## O-site N dopant in low-density a-InGaZnO4 (5.24 g/cc), O site, original bond lengths 1.91 Å (Ga), 1.95 Å (Zn), 2.17 Å (In)
r²SCAN results
remark: a learned potential made the glass; not checked against measurements, and a related check on crystals missed; a single hole may be bound too weakly; one site in one model; the holes would rather be in the valence band
(+/0) donor level below the conduction band: 1.77 eV
(+/0) donor level above the valence band: -0.26 eV

## self-trapped holes (a peroxide at charge +2) in amorphous In-Ga-Zn oxide (In:Ga:Zn = 5:1:3), on atoms within a few Å of an O site at the top of the valence band, originally bonded to Zn at 1.89 Å, In at 2.07 Å, In at 2.24 Å, In at 2.24 Å
HISS results
remark: a learned potential made the glass; not checked against measurements, and a related check on crystals missed; one site in one model
(2+/0) transition level below the conduction band: 1.66 eV
(2+/0) transition level above the valence band: 1.15 eV

## a-In-Ga-Zn-O (In:Ga:Zn = 4:2:3) containing an O_i defect, site where the 0 charge state forms a peroxide anion, each O coordinated to two In, at 2.11 and 2.29 Å for one O and 2.17 and 2.21 Å for the other
r²SCAN results
remark: a learned potential made the glass; not checked against measurements, and a related check on crystals missed; a single hole may be bound too weakly; one site in one model
(0/-) acceptor level below the conduction band: 0.28 eV
(-/2-) double acceptor level below the conduction band: 0.45 eV
(0/-) acceptor level above the valence band: 0.84 eV
(-/2-) double acceptor level above the valence band: 0.68 eV

## a-Ga-Zn-O (Ga:Zn = 1:2) containing an O_i defect, site with a peroxide configuration at q = 0, O–Ga = 1.95 Å and O–Zn = 2.07, 2.25 Å on one O, O–Zn = 2.07, 2.09 Å on the other
DD-PBE0 results
remark: a learned potential made the glass; not checked against measurements, and a related check on crystals missed; a single hole may be bound too weakly; one site in one model
(0/-) acceptor level below the conduction band: 1.93 eV
(-/2-) double acceptor level below the conduction band: 2.16 eV
(0/-) acceptor level above the valence band: 2.05 eV
(-/2-) double acceptor level above the valence band: 1.82 eV